formula  space group  system  functional  remark  result
PbSi₄GeC₄  Cm, No. 8  -  GGA-PBEsol  -  compression modulus 152 GPa
LaNaOSe  P4/nmm  on the lattice of LaAgOSe  r2SCAN+D3(BJ)  without LO-TO splitting  highest optical phonon frequency at Γ 479 1/cm
ZnV2O6  Amm2  -  EV93  -  average electron effective mass 1.83 m_e
ordered Mg₀.₂₅Zn₀.₇₅S₀.₂₅Se₀.₇₅  Cm, No. 8  -  r2SCAN50+SOC  -  calculated electronic band gap 5.23 eV